Task: estimate the r²SCAN result for BaZn (Pm-3m).
Answer: E_form -0.16 eV per atom